Relaxed structures from a DFT study of Hf on Ga's site near the interface of amorphous Al2O3 on amorphous InGa3Zn2O8

They can include metastable forms and reference structures, such as a clean host or a free molecule. Learned potentials proposed many of the starting structures, and made any amorphous part.

A periodic cell (Al52Ga29HfIn10O158Zn20, charge +1), relaxed in HSE06:
270
Lattice="11 0 0 0 11 0 0 0 25.3497" pbc="T T T"
Ga 8.352 3.938 0.217
O 7.853 9.37 0.21
O 0.258 9.898 0.265
In 2.516 3.903 0.404
Zn 7.521 0.31 0.699
Zn 3.566 0.687 0.666
O 5.585 7.197 0.674
Ga 5.526 5.245 0.944
Ga 9.567 9.087 0.915
Ga 3.428 7.34 0.977
O 3.671 5.47 1.117
O 8.933 5.492 1.133
O 5.78 3.193 1.195
In 10.963 6.191 1.225
O 1.499 7.716 1.165
O 8.969 2.858 1.59
O 0.328 0.992 1.724
O 2.957 2.309 1.668
Zn 10.919 2.879 1.651
O 3.27 10.122 1.735
Zn 1.426 9.696 1.872
O 8.965 10.542 2.135
O 6.272 0.367 2.197
O 0.729 4.485 2.333
O 9.862 7.801 2.312
Ga 6.037 2.111 2.615
Zn 8.287 6.426 2.749
O 3.921 7.822 2.747
O 5.978 5.531 2.775
Ga 10.275 0.389 3.12
O 7.232 8.014 3.08
Zn 8.674 3.687 3.261
Ga 5.602 7.305 3.322
Ga 3.842 9.89 3.444
Ga 2.821 2.033 3.453
In 7.277 10.017 3.468
O 0.364 9.848 3.578
O 7.269 2.469 3.944
O 4.645 2.566 3.855
Zn 4.766 4.602 3.905
O 0.934 6.74 3.883
Ga 10.698 8.093 3.942
O 2.869 0.371 4.131
Ga 1.248 4.833 4.065
O 10 1.839 4.273
O 8.691 5.255 4.286
Zn 2.787 7.148 4.284
O 5.408 9.758 4.382
O 1.75 2.968 4.571
O 3.09 5.223 4.665
O 8.607 10.687 4.949
O 2.944 8.925 5.006
O 5.134 7.224 5.148
Zn 1.589 10.348 5.094
Ga 8.304 1.534 5.202
Ga 5.48 2.481 5.554
O 5.898 4.287 5.624
O 10.029 8.046 5.62
Zn 10.716 2.914 5.842
O 0.518 4.713 5.812
Ga 4.595 8.852 5.952
O 6.641 1.185 6.121
In 7.81 4.99 6.179
Zn 4.809 5.887 6.436
O 8.761 2.872 6.491
In 2.447 3.897 6.499
Zn 10.749 6.363 6.553
O 4.046 2.465 6.733
In 9.11 9.587 6.696
O 0.606 10.325 6.701
O 4.524 10.44 6.976
O 7.093 9.2 7.229
O 0.979 2.504 7.444
O 9.18 5.76 7.44
Ga 6.289 10.832 7.355
O 1.32 7.083 7.465
Zn 1.539 0.638 7.732
O 6.322 6.025 7.673
O 3.623 5.109 7.75
O 4.224 8.041 7.777
Ga 0.867 8.779 7.77
O 8.895 0.279 8.083
Ga 4.442 1.934 8.438
In 8.044 2.211 8.463
O 10.12 8.853 8.451
O 6.124 1.171 8.692
Zn 2.842 6.709 8.699
Ga 3.867 9.779 8.654
In 6.187 7.85 8.764
O 3.154 0.741 8.876
Ga 5.466 4.841 8.947
O 2.054 9.504 8.926
O 7.142 3.988 9.063
Ga 0.395 2.749 9.209
Zn 8.84 5.064 9.164
O 9.669 3.21 9.534
O 4.494 3.311 9.647
O 5.47 9.713 9.626
O 0.287 0.901 9.71
Ga 9.632 10.975 9.779
O 1.589 3.974 9.895
Ga 9.52 7.946 9.914
O 4.912 6.299 9.997
O 7.769 7.491 10.034
Zn 1.935 0.024 10.347
O 9.989 6.228 10.377
Zn 6.301 0.252 10.547
O 8.234 1.009 10.569
O 2.039 6.908 10.635
Ga 3.091 3.367 10.827
O 9.924 9.516 10.963
In 0.673 5.407 11.226
O 2.998 9.799 11.351
O 2.47 1.762 11.519
Zn 7.954 6.276 11.602
In 9.16 2.587 11.679
Ga 4.546 6.312 11.791
Ga 2.263 8.251 11.894
O 5.374 0.993 12.108
O 10.951 3.559 12.114
O 8.179 4.441 12.133
O 3.627 4.647 12.059
Zn 3.682 0.186 12.505
O 6.189 6.883 12.455
O 10.319 1.023 12.812
Ga 1.086 1.559 12.79
Ga 10.067 9.203 12.805
O 8.819 7.808 12.879
O 3.58 7.434 12.955
O 0.753 8.372 13.072
O 0.592 5.687 13.331
Ga 6.221 1.862 13.443
O 1.995 0.086 13.515
O 8.062 2.101 13.631
O 6.016 3.672 13.739
Zn 4.104 4.089 13.799
Al 7.823 4.129 13.823
Hf 7.058 8.115 13.765
Al 0.13 4.085 13.883
O 6.638 10.007 13.876
O 1.368 2.816 14.042
Al 0.685 7.088 14.337
O 9.692 10.012 14.431
Ga 9.451 0.942 14.572
O 9.495 4.081 14.632
O 7.476 5.732 14.739
Al 3.736 7.477 14.786
O 4.184 5.672 15.034
O 5.541 1.362 15.149
O 3.383 9.267 15.11
Al 2.047 10.478 15.136
O 5.659 7.563 15.181
O 2.105 6.812 15.285
O 10.324 7.305 15.438
Al 6.49 10.861 15.4
O 3.313 3.416 15.539
Al 5.843 5.754 15.68
O 10.55 1.923 15.848
Al 1.501 2.515 15.816
Al 8.783 6.456 15.788
O 8.102 0.35 15.949
O 0.838 4.304 15.865
Al 2.537 5.129 15.874
O 8.114 8.193 15.861
O 2.322 0.959 16.049
Al 9.97 9.037 15.97
O 0.704 9.673 16.011
Al 4.813 2.685 16.194
Al 9.827 3.545 16.398
O 5.859 4.113 16.504
O 5.737 9.786 16.54
Al 6.5 8.166 16.811
Al 4.074 9.337 16.76
O 8.138 2.852 16.985
O 9.006 5.152 16.955
O 4.138 7.65 17.132
O 6.746 6.349 17.196
Al 7.359 4.385 17.423
Al 8.036 1.196 17.511
O 2.638 5.306 17.617
O 2.925 10.204 17.634
O 4.383 1.94 17.683
Al 1.192 9.637 17.741
O 1.617 2.574 17.768
Al 2.755 1.028 17.918
O 10.198 9.129 18.008
O 10.397 3.469 18.197
Al 2.91 6.976 18.184
O 1.445 7.971 18.217
O 6.606 0.592 18.338
Al 1.274 4.335 18.357
O 9.453 0.834 18.487
Al 0.009 1.811 18.544
O 6.946 8.516 18.48
O 0.959 0.211 18.569
O 0.197 5.724 18.569
Al 10.832 7.421 18.945
Al 9.552 5.052 18.968
Al 7.332 6.812 18.973
O 7.593 4.782 19.121
O 9.081 6.864 19.058
Al 5.211 1.531 19.228
Al 9.546 10.259 19.32
Al 6.453 10.033 19.437
O 4.779 9.347 19.616
O 3.465 0.92 19.67
O 3.507 6.795 19.807
O 6.042 2.895 20.135
O 1.952 4.253 20.081
O 6.015 6.422 20.093
O 0.566 1.897 20.244
O 8.066 10.111 20.212
Al 1.076 0.145 20.463
O 5.788 0.447 20.628
Al 6.199 4.683 20.555
Al 4.971 7.831 20.622
O 2.175 9.729 20.575
O 9.868 4.703 20.682
O 0.274 7.478 20.659
O 10.539 10.299 20.74
Al 3.849 10.448 20.675
Al 3.01 5.489 20.852
Al 1.381 3.029 21.254
O 4.435 4.577 21.394
Al 6.657 1.797 21.49
Al 0.126 5.822 21.55
Al 1.806 8.148 21.528
O 6.352 8.633 21.498
O 3.675 8.23 21.873
Al 7.702 9.596 21.875
O 8.328 2.356 21.967
O 7.254 4.88 22.036
O 1.876 6.259 21.95
Al 8.94 4.219 22.147
O 1.082 0.398 22.254
O 2.752 2.441 22.257
O 0.493 3.991 22.395
O 3.986 10.934 22.473
Al 10.706 10.176 22.574
Al 4.204 3.366 22.665
O 9.178 9.062 22.701
O 7.186 0.12 22.825
O 5.693 2.435 22.843
O 9.848 6.036 22.763
Al 2.549 0.812 23.035
O 0.889 8.827 23.023
Al 6.636 5.779 23.439
O 5.073 6.416 23.371
Al 8.525 1.382 23.461
Al 9.315 7.482 23.538
Al 4.277 7.929 23.475
Al 5.451 10.83 23.506
O 10.019 0.481 23.853
O 9.309 3.764 23.935
O 7.641 7.129 24.012
Al 0.074 3.966 24.067
O 5.47 9.157 24.093
O 4.099 3.481 24.418
O 2.952 8.039 24.628
O 2.133 0.547 24.684
Al 5.753 2.589 24.771
O 6.681 4.601 24.824
Al 1.115 8.396 24.77
O 5.16 0.861 24.903
O 7.568 1.911 24.861
O 0.956 5.15 25.005
O 10.329 7.709 24.975
Al 6.641 8.207 25.041
O 0.551 2.592 25.06
Al 0.426 0.752 25.211

A periodic cell (Al52Ga29HfIn10O158Zn20, net moment 1 μB), relaxed in HSE06:
270
Lattice="11 0 0 0 11 0 0 0 25.3497" pbc="T T T"
Ga 8.355 3.947 0.207
O 7.857 9.372 0.196
O 0.266 9.897 0.25
In 2.51 3.903 0.403
O 5.576 7.187 0.643
Zn 7.54 0.32 0.701
Zn 3.571 0.688 0.67
Ga 5.524 5.24 0.942
Ga 9.57 9.089 0.908
Ga 3.43 7.339 0.974
O 3.668 5.469 1.108
O 8.934 5.504 1.109
O 5.771 3.197 1.184
In 10.967 6.191 1.231
O 1.501 7.718 1.161
O 8.975 2.865 1.57
Zn 10.923 2.872 1.648
O 0.327 0.984 1.718
O 2.956 2.308 1.662
O 3.272 10.114 1.722
Zn 1.424 9.705 1.87
O 8.968 10.551 2.112
O 6.27 0.372 2.182
O 0.739 4.48 2.317
O 9.861 7.807 2.304
Ga 6.035 2.116 2.609
Zn 8.284 6.426 2.734
O 3.927 7.819 2.739
O 5.978 5.536 2.767
O 7.227 8.023 3.042
Ga 10.268 0.39 3.125
Zn 8.708 3.67 3.266
Ga 5.606 7.308 3.327
Ga 3.843 9.887 3.435
Ga 2.821 2.037 3.451
In 7.277 10.023 3.458
O 0.365 9.851 3.573
O 4.644 2.567 3.849
O 7.274 2.479 3.92
Zn 4.768 4.606 3.907
O 0.932 6.741 3.852
Ga 10.697 8.094 3.938
O 2.867 0.368 4.114
Ga 1.25 4.831 4.057
O 9.992 1.875 4.242
O 8.699 5.262 4.263
Zn 2.782 7.149 4.274
O 5.411 9.752 4.368
O 1.748 2.973 4.563
O 3.088 5.232 4.652
O 8.634 10.702 4.911
O 2.951 8.923 4.995
O 5.151 7.223 5.147
Zn 1.596 10.347 5.095
Ga 8.298 1.544 5.187
Ga 5.463 2.482 5.559
O 5.894 4.288 5.615
O 10.03 8.05 5.616
Zn 10.709 2.923 5.841
O 0.513 4.726 5.798
Ga 4.602 8.852 5.949
O 6.632 1.175 6.085
In 7.817 5 6.158
Zn 4.82 5.886 6.438
O 8.746 2.89 6.47
In 2.439 3.911 6.508
Zn 10.751 6.37 6.555
O 4.031 2.462 6.735
In 9.111 9.6 6.681
O 0.625 10.327 6.708
O 4.522 10.446 6.968
O 7.089 9.2 7.207
Ga 6.292 10.838 7.343
O 0.967 2.517 7.434
O 9.176 5.775 7.435
O 1.309 7.09 7.486
Zn 1.55 0.664 7.717
O 6.335 6.02 7.673
O 3.63 5.117 7.752
O 4.232 8.044 7.761
Ga 0.868 8.791 7.791
O 8.885 0.293 8.053
Ga 4.436 1.935 8.443
In 8.036 2.225 8.447
O 10.116 8.899 8.476
Ga 3.871 9.782 8.647
O 6.121 1.173 8.68
Zn 2.858 6.726 8.69
In 6.198 7.853 8.756
O 3.149 0.738 8.887
Ga 5.472 4.844 8.953
O 2.07 9.476 8.956
O 7.142 3.995 9.113
Ga 0.39 2.751 9.207
Zn 8.839 5.068 9.153
O 9.66 3.211 9.521
O 5.465 9.705 9.629
O 0.285 0.901 9.708
O 4.498 3.311 9.654
Ga 9.636 10.95 9.744
O 1.601 3.981 9.873
Ga 9.52 7.957 9.926
O 4.911 6.312 9.993
O 7.767 7.504 10.052
Zn 1.916 0.013 10.347
O 9.987 6.234 10.376
Zn 6.307 0.24 10.54
O 8.233 0.975 10.564
O 2.066 6.927 10.647
Ga 3.092 3.378 10.826
O 9.941 9.514 10.985
In 0.694 5.431 11.178
O 2.982 9.823 11.389
O 2.471 1.792 11.56
In 9.13 2.565 11.646
Zn 7.954 6.262 11.596
Ga 4.541 6.324 11.783
Ga 2.266 8.265 11.913
O 10.95 3.544 12.024
O 5.378 0.999 12.107
O 3.619 4.662 12.063
O 8.213 4.438 12.165
Zn 3.672 0.225 12.507
O 6.19 6.872 12.46
Ga 1.089 1.594 12.823
Ga 10.071 9.19 12.817
O 10.317 1.072 12.854
O 8.825 7.793 12.904
O 3.586 7.439 12.967
O 0.762 8.366 13.104
O 0.549 5.679 13.319
Ga 6.216 1.866 13.443
O 1.989 0.125 13.545
O 8.054 2.111 13.657
O 6.013 3.677 13.748
Al 0.03 4.072 13.729
Zn 4.105 4.101 13.797
Al 7.825 4.11 13.842
Hf 7.058 8.109 13.762
O 6.644 10.003 13.878
O 1.28 2.887 14.097
Al 0.676 7.066 14.345
O 9.699 10.012 14.439
Ga 9.454 0.946 14.592
O 9.518 4.072 14.65
O 7.486 5.716 14.755
Al 3.732 7.466 14.79
O 4.193 5.668 15.052
O 3.363 9.254 15.119
Al 2.036 10.48 15.149
O 5.541 1.358 15.153
O 5.662 7.556 15.183
O 2.101 6.771 15.282
Al 6.496 10.86 15.398
O 3.312 3.407 15.532
O 10.324 7.296 15.456
Al 5.853 5.744 15.684
Al 8.775 6.458 15.811
O 10.55 1.909 15.894
Al 1.467 2.51 15.861
Al 2.564 5.112 15.912
O 8.112 8.194 15.87
O 8.106 0.342 15.958
Al 9.967 9.033 15.974
O 0.698 9.672 16.028
O 2.316 0.961 16.061
O 0.879 4.277 16.145
Al 4.81 2.678 16.195
Al 9.855 3.545 16.425
O 5.86 4.105 16.513
O 5.733 9.789 16.535
Al 6.485 8.163 16.812
Al 4.071 9.344 16.757
O 8.143 2.843 16.986
O 9.008 5.143 16.963
O 4.159 7.663 17.145
O 6.754 6.345 17.197
Al 7.364 4.37 17.427
Al 8.042 1.189 17.518
O 2.706 5.318 17.648
O 2.923 10.203 17.641
O 4.384 1.934 17.687
O 1.617 2.523 17.824
Al 1.191 9.628 17.756
Al 2.756 1.023 17.935
O 10.199 9.111 18.021
O 10.375 3.449 18.234
Al 1.252 4.34 18.244
Al 2.935 6.986 18.199
O 1.457 7.963 18.219
O 6.607 0.584 18.337
O 9.448 0.82 18.504
O 0.186 5.726 18.549
O 6.944 8.514 18.477
O 0.943 0.184 18.598
Al 0.008 1.8 18.575
Al 10.833 7.413 18.942
Al 9.555 5.043 18.976
Al 7.331 6.81 18.972
O 7.59 4.775 19.123
O 9.077 6.857 19.068
Al 5.213 1.521 19.231
Al 9.551 10.245 19.33
Al 6.456 10.031 19.436
O 4.788 9.34 19.629
O 3.476 0.903 19.677
O 3.512 6.813 19.829
O 1.925 4.261 20.045
O 6.044 2.889 20.129
O 6.015 6.419 20.091
O 8.066 10.092 20.216
O 0.551 1.874 20.277
Al 1.066 0.127 20.482
Al 6.195 4.678 20.547
O 5.804 0.442 20.629
Al 4.976 7.825 20.64
O 2.17 9.716 20.573
O 9.866 4.701 20.688
O 0.278 7.464 20.656
Al 3.842 10.428 20.685
Al 2.998 5.474 20.824
O 10.53 10.283 20.76
Al 1.381 3.044 21.227
O 4.426 4.566 21.37
Al 6.658 1.797 21.487
Al 1.81 8.135 21.529
O 6.357 8.616 21.517
Al 0.134 5.811 21.551
O 1.888 6.253 21.945
O 3.677 8.255 21.881
Al 7.703 9.589 21.882
O 8.327 2.353 21.963
O 7.251 4.876 22.03
Al 8.934 4.217 22.144
O 2.746 2.439 22.239
O 1.088 0.366 22.271
O 0.508 3.998 22.389
O 3.989 10.94 22.472
Al 10.704 10.161 22.588
Al 4.197 3.364 22.652
O 9.175 9.055 22.711
O 7.188 0.116 22.827
O 5.691 2.439 22.833
O 9.853 6.032 22.764
Al 2.551 0.818 23.034
O 0.886 8.805 23.021
O 5.07 6.414 23.332
Al 6.631 5.779 23.432
Al 8.526 1.382 23.459
Al 9.316 7.473 23.542
Al 4.281 7.929 23.477
Al 5.453 10.831 23.508
O 10.017 0.479 23.853
O 9.312 3.758 23.923
O 7.638 7.123 24.008
Al 0.077 3.969 24.059
O 5.47 9.159 24.096
O 4.091 3.483 24.404
O 2.954 8.033 24.623
O 2.14 0.556 24.685
Al 5.75 2.595 24.762
O 6.677 4.598 24.812
Al 1.117 8.387 24.769
O 5.154 0.868 24.893
O 7.564 1.913 24.852
O 0.551 2.593 25.05
O 0.954 5.154 24.998
O 10.33 7.707 24.975
Al 6.645 8.208 25.039
Al 0.43 0.753 25.208
